Computed values

NaTl2In3Br6 (space group C2/m) by r2SCAN+rVV10 -> 6s orbital population per Tl atom (occupied states) 1.9, band center ε_6s − E_VBM of occupied Tl states -4.24 eV, 6p orbital population per Tl atom (occupied states) 0.9, 5s orbital population per In atom (occupied states) 1.9, band center ε_5s − E_VBM of occupied In states -2.54 eV, 5p orbital population per In atom (occupied states) 0.9
Ni4ZnAl3 (space group P4/mmm) by r2SCAN meta-GGA -> hyperbolic window width 0.00 eV, avg. Im ε_inter for λ from 800 to 2500 nm 14
Sc₂AuGe (space group P2₁/m) by r2SCAN meta-GGA -> mean atoms-in-molecules (AIM) basin volume for Sc 11.6 Å^3, mean atoms-in-molecules (AIM) basin volume for Au 29.4 Å^3, mean atoms-in-molecules (AIM) basin volume for Ge 27.1 Å^3
Y₅ZrN₆ (space group C2/m) by r2SCAN meta-GGA -> orbital-resolved DOS at E_F for Y 4d (eV⁻¹ per Y atom) 0.20, orbital-resolved DOS at E_F for Zr 4d (eV⁻¹ per Zr atom) 0.26, orbital-resolved DOS at E_F for N 2p (eV⁻¹ per N atom) 0.044
C19H11NO2RuS (space group P-1) by r2SCAN+rVV10 -> size of the Ru NMR quadrupolar coupling C_Q 198 MHz, frequency of the uppermost Ru NQR line 59.3 MHz, V_zz(S) 15.9 ×10²¹ V/m², η_Q(S) 0.68, size of the S NMR quadrupolar coupling C_Q 26.7 MHz, frequency of the uppermost S NQR line 14.3 MHz
OsSbTe (space group P2₁/c) by r2SCAN meta-GGA -> ΔE_hull 0.0 meV/atom, cohesive energy (E_coh) 4.44 eV per atom, density ρ 10.82 g/cm3, SOC-corrected formation energy -0.113 eV per atom; vs lab value: density = 10.96 g/cm³ (arsenopyrite type, 298 K, X-ray density)
RbCeNiS₃ (space group Cmcm) by r2SCAN+rVV10 -> V_zz(Rb) 1.89 ×10²¹ V/m², η_Q(Rb) 0.79, size of the Rb NMR quadrupolar coupling C_Q 6.11 MHz, frequency of the uppermost Rb NQR line 3.36 MHz, V_zz(Ni) -14.4 ×10²¹ V/m², η_Q(Ni) 0.83
HfSiP (space group P4/nmm) by r2SCAN meta-GGA -> avg. Im ε_inter for λ from 800 to 2500 nm 16
Sr₂CrReO₆ (strontium chromium rhenium oxide) (space group Fm-3m) by r2SCAN+U -> 3d orbital population per Cr atom (occupied states) 4.1, centre of gravity of the occupied Cr 3d states with respect to the Fermi energy -3.87 eV, 5d orbital population per Re atom (occupied states) 4.4, centre of gravity of the occupied Re 5d states with respect to the Fermi energy -5.33 eV, 2p orbital population per O atom (occupied states) 5.1, centre of gravity of the occupied O 2p states with respect to the Fermi energy -4.95 eV
MgNiRh₂ (space group P4/mmm) by r2SCAN meta-GGA -> elastic stiffness C11 296 GPa, elastic stiffness C12 71.7 GPa, elastic stiffness C13 157 GPa, elastic stiffness C33 210 GPa, elastic stiffness C44 120 GPa, elastic stiffness C66 49.3 GPa
Sr₂RhAg₂ (space group C2/m) by r2SCAN meta-GGA -> volume-normalized absorption cross section of a small nanosphere in water (400–700 nm) 23 μm²/μm³, volume-normalized absorption cross section of a small nanosphere in water (700–1350 nm) 7.4 μm²/μm³
Bi2CuNbO6 (space group P21/c) by r2SCAN meta-GGA -> electron effective mass at 18° from the c axis 0.56 m_e, electron m* (∥ b) 0.62 m_e, CB effective mass m_e* at 18° from the a* direction 1.6 m_e
Y₃Cu₄Ge₂Si₂ (space group Immm) by r2SCAN meta-GGA -> V_zz(Cu) -2.13 ×10²¹ V/m², η_Q(Cu) 0.46, size of the Cu NMR quadrupolar coupling C_Q 11.4 MHz, frequency of the uppermost Cu NQR line 5.88 MHz, V_zz(Ge) 7.51 ×10²¹ V/m², η_Q(Ge) 0.65
spinel MnCr2S4 (space group Fd-3m) by HSE06 hybrid DFT -> theoretical min. direct gap 2.58 eV
Ba₂Pd₂Au (space group Immm) by r2SCAN meta-GGA -> ΔH_f -0.67 eV per atom
MgPdPt (space group Pnma) by r2SCAN meta-GGA -> size of the Pd NMR quadrupolar coupling C_Q 56.4 MHz, frequency of the uppermost Pd NQR line 15.7 MHz